Formula	System	Functional	Remark	Log10 of the uptake rate on W(110) over that on SiO2 (150 °C)	Log10 of the uptake rate on W(110) over that on SiO2 (250 °C)	Log10 of the uptake rate on W(110) over that on SiO2 (350 °C)
bare W(110) versus amorphous SiO2 with 4.1 OH per nm²	initial uptake of (cyclopentadienyl)tris(dimethylamido)hafnium after the inhibitor 1,3-dimethylimidazol-2-ylidene (100 Pa; a layer with a one-molecule gap in each cell wherever it stays, which leaves SiO2 with none), precursor at 10 Pa	transition-state theory on optB88-vdW//r2SCAN+rVV10 (no better than guessing on published processes)	r2SCAN+rVV10 missed its lab check on sticking probabilities; first steps on ideal surfaces, not a film's selectivity; one patch of a glass that a learned potential made; the slab has a lower form; this approach missed its lab check on selectivity; uptake on SiO2 may be too high; uptake on W(110) is rough	-3.4	-4.9	-5.8